Simulation summary

r2SCAN+rVV10 predicts that P42/nmc-phase Hf<sub>0.5</sub>Zr<sub>0.5</sub>O<sub>2</sub> whose cation sites are 6.25% Y and whose O sites are 1.56% vacant, the vacancies compensating the dopant (epitaxially strained to the (111) plane of the polar phase at -2% biaxial strain, in its own lowest-energy orientation, single Hf<sub>15</sub>Zr<sub>15</sub>Y<sub>2</sub>O<sub>63</sub> SQS) (remark: this method missed its lab check; the tetragonal cell is distorted, and is tetragonal only on average) has a mean static k value at fixed strain of 33.4, a clamped static out-of-plane κ for a fourfold axis about 55° to the film normal of 37.9, a lowest eigenvalue of the clamped static dielectric tensor of 19.8, an intermediate principal value of the clamped static dielectric tensor of 34.8 and a maximum principal value of the clamped static dielectric tensor (constant strain) of 45.5.
r2SCAN+rVV10 predicts that the P21/c monoclinic phase of Hf<sub>0.5</sub>Zr<sub>0.5</sub>O<sub>2</sub> with Si dopants occupying 6.25% of cation sites (epitaxially strained to the (111) plane of the polar phase at +2% biaxial strain, in its own lowest-energy orientation, single Hf<sub>15</sub>Zr<sub>15</sub>Si<sub>2</sub>O<sub>64</sub> SQS) (remark: not checked against measurements) has a mean static k value at fixed strain of 19.3, an out-of-plane static permittivity at fixed strain, long axis about 55° and twofold axis about 55° from the film normal, with the normal inside the obtuse monoclinic angle of 19.8, a ⟨ε<sub>∞</sub>⟩ of 4.77, a lowest eigenvalue of the clamped static dielectric tensor of 16.0, an intermediate principal value of the clamped static dielectric tensor of 20.4 and a maximum principal value of the clamped static dielectric tensor (constant strain) of 21.4.
r2SCAN+rVV10 predicts that monoclinic HfO<sub>2</sub>, space group P21/c, doped with erbium (6.25% of cation sites) and containing 1.56% compensating oxygen vacancies (epitaxially strained to the (001) plane of the polar phase at +2% biaxial strain, in its own lowest-energy orientation, single Hf<sub>30</sub>Er<sub>2</sub>O<sub>63</sub> SQS) (remark: not checked against measurements) has a mean static k value at fixed strain of 17.0, a static out-of-plane κ at fixed strain, long and twofold axes in the film plane of 19.0, a ⟨ε<sub>∞</sub>⟩ of 4.49, a lowest eigenvalue of the clamped static dielectric tensor of 14.6, an intermediate principal value of the clamped static dielectric tensor of 17.2 and a maximum principal value of the clamped static dielectric tensor (constant strain) of 19.1.
r2SCAN+rVV10 gives the tetragonal P42/nmc phase of HfO<sub>2</sub> with 1.56% of the O sublattice left vacant without charge compensation (in-plane lattice fixed to that of the (111)-oriented polar phase under 0% biaxial strain, own lowest-energy orientation, Hf<sub>32</sub>O<sub>63</sub> supercell) (remark: this method missed its lab check; functionals disagree widely) a mean static k value at fixed strain of 78.9, a clamped static out-of-plane κ for a fourfold axis about 55° to the film normal of 91.5, a lowest eigenvalue of the clamped static dielectric tensor of 16.9, an intermediate principal value of the clamped static dielectric tensor of 88.6 and a maximum principal value of the clamped static dielectric tensor (constant strain) of 131.0.
r2SCAN+rVV10 predicts that m-HfO<sub>2</sub> (P21/c) (epitaxially strained to the (101) plane of the polar phase at 0% biaxial strain, in its own lowest-energy orientation) (remark: not checked against measurements; the monoclinic phase is strongly distorted; linear only in small fields; functionals disagree widely) has a mean static k value at fixed strain of 242.8, a static permittivity normal to the film (at fixed strain, with its long axis at about 45° to the film's normal, its twofold axis in the film's plane and the normal within its acute angle) of 129.8, a lowest eigenvalue of the clamped static dielectric tensor of 16.1, an intermediate principal value of the clamped static dielectric tensor of 29.1 and a maximum principal value of the clamped static dielectric tensor (constant strain) of 683.2.
r²SCAN predicts that polar orthorhombic (Pca21) HfO<sub>2</sub> with La on 6.25% of the cation sites and compensating vacancies on 1.56% of the O sites ((001) film, ε<sub>xx</sub> = ε<sub>yy</sub> = +1%, single SQS cell (Hf<sub>30</sub>La<sub>2</sub>O<sub>63</sub>)) (remark: not checked against measurements) has a mean static k value at fixed strain of 24.0, an out-of-plane static dielectric constant at fixed strain of 24.9, a ⟨ε<sub>∞</sub>⟩ of 4.67, a static dielectric tensor component ε<sub>11</sub> at fixed strain, with 1 along the long axis a of 21.3, an ε<sub>b</sub> at fixed strain (static) of 26.0 and a static dielectric constant along the polar c axis at fixed strain of 24.9.
LDA predicts that polar Pca2₁ HfO<sub>2</sub> with cation-site fractions of 6.25% La and 6.25% Nb ((001) film, ε<sub>xx</sub> = ε<sub>yy</sub> = +2%, single SQS cell (Hf<sub>28</sub>La<sub>2</sub>Nb<sub>2</sub>O<sub>64</sub>)) (remark: not checked against measurements) has a mean static k value at fixed strain of 25.9, an out-of-plane static dielectric constant at fixed strain of 25.2, a ⟨ε<sub>∞</sub>⟩ of 5.28, a static dielectric tensor component ε<sub>11</sub> at fixed strain, with 1 along the long axis a of 22.3, an ε<sub>b</sub> at fixed strain (static) of 30.1 and a static dielectric constant along the polar c axis at fixed strain of 25.2.
r2SCAN+rVV10 predicts that monoclinic Hf<sub>0.5</sub>Zr<sub>0.5</sub>O<sub>2</sub>, space group P21/c, doped with scandium (6.25% of cation sites) and containing 1.56% compensating oxygen vacancies (epitaxially strained to the (001) plane of the polar phase at -1% biaxial strain, in its own lowest-energy orientation, single Hf<sub>15</sub>Zr<sub>15</sub>Sc<sub>2</sub>O<sub>63</sub> SQS) (remark: not checked against measurements) has a mean static k value at fixed strain of 17.7, a clamped static out-of-plane κ for the long axis along the film normal and the 2-fold axis in the film plane of 15.3, a ⟨ε<sub>∞</sub>⟩ of 4.72, a lowest eigenvalue of the clamped static dielectric tensor of 15.0, an intermediate principal value of the clamped static dielectric tensor of 18.8 and a maximum principal value of the clamped static dielectric tensor (constant strain) of 19.3.
r2SCAN+rVV10 predicts that polar orthorhombic (Pca21) ZrO<sub>2</sub> with Sc on 6.25% of the cation sites and compensating vacancies on 1.56% of the O sites ((001) film, ε<sub>xx</sub> = ε<sub>yy</sub> = 0%, single SQS cell (Zr<sub>30</sub>Sc<sub>2</sub>O<sub>63</sub>)) (remark: not checked against measurements) has a mean static k value at fixed strain of 24.8, an out-of-plane static dielectric constant at fixed strain of 27.3, a ⟨ε<sub>∞</sub>⟩ of 5.00, a static dielectric tensor component ε<sub>11</sub> at fixed strain, with 1 along the long axis a of 21.1, an ε<sub>b</sub> at fixed strain (static) of 26.1 and a static dielectric constant along the polar c axis at fixed strain of 27.3.
GGA-PBEsol predicts that a (100) superlattice of rutile TiO2 and SiO2 (5 and 1 cation planes in turn, stress-free, space group P2/m, the ideal rutile cell's axes, single domain at 0 K and fixed strain) (remark: the same calculation in r2SCAN+rVV10 missed its lab check; undoped rutile TiO2 comes out much too soft) has an average static permittivity ⟨ε<sub>s</sub>⟩ of 145, a static permittivity ε<sub>⊥</sub> perpendicular to the layers of 67.9, an ε<sub>s</sub> along a of 68.0, a static κ along the b axis of 80.0 and a static k value in the c direction of 288.
LDA predicts that monoclinic (P21/c) HfO2 with Sc on 6.25% of the cation sites and compensating vacancies on 1.56% of the O sites (clamped to the polar phase's (111) plane at -1% biaxial strain, in its own lowest orientation, one quasi-random Hf30Sc2O63 cell) (remark: not checked against measurements; the monoclinic phase is strongly distorted) has a mean static k value at fixed strain of 21.1, a static permittivity normal to the film at fixed strain, with its long axis at about 55° to the film's normal, its twofold axis at about 55° to the film's normal and the normal within its acute angle of 20.4, a ⟨ε<sub>∞</sub>⟩ of 4.94, a lowest eigenvalue of the clamped static dielectric tensor of 15.5, an intermediate principal value of the clamped static dielectric tensor of 20.3 and a maximum principal value of the clamped static dielectric tensor (constant strain) of 27.5.
GGA-PBEsol gives the Ruddlesden-Popper phase Ba<sub>3</sub>Zr<sub>2</sub>O<sub>7</sub> ((001) film at 0% biaxial strain, space group Cmcm, the ideal Ruddlesden-Popper cell's axes a ≤ b, single domain at 0 K and fixed strain) (remark: not checked against measurements; functionals give different space groups) an average static permittivity ⟨ε<sub>s</sub>⟩ of 43.8, a total (electronic + ionic) out-of-plane dielectric constant of 25.7, an ε<sub>s</sub> along a of 52.9, a static κ along the b axis of 52.9 and a static k value in the c direction of 25.7.